Simulation summary

formula	system	theory	remark	result
an O dangling bond (backed by one Si) near the interface of amorphous SiO2 on monolayer MoS2	1.1 Å into the amorphous SiO2 from interface 2, total charge 0, reaction: O-H + H′2 → O-H′ + HH′	HSE06+D3(BJ) + transition-state theory with a kT/h prefactor	one path at one site in one model; this method missed its lab check	log10(kf/s⁻¹) with zero-point energy correction at 125 °C -25.2; log10(kf/s⁻¹) with zero-point energy correction at 400 °C -9.4; log10(k_reverse [s⁻¹]) at 125 °C, incl. ZPE -25.1; log10(k_reverse [s⁻¹]) at 400 °C, incl. ZPE -9.3
aqueous cleavage of the Si-H bond of Si-H on the dimer of a nine-atom cage cut from Si(100) and capped with H (a cluster model of silicon) by OH⁻ with N(CH3)4⁺	associative reaction path, 1 M etchant as a preformed complex, 3 added explicit waters	LC-ωPBE-D3(BJ)/SMD//B3LYP-D4	this method missed its lab check; the change with temperature is unreliable	per-bond log10 TST rate (rate in s⁻¹) for 1 M preassociated etchant at T = 80 °C 0.8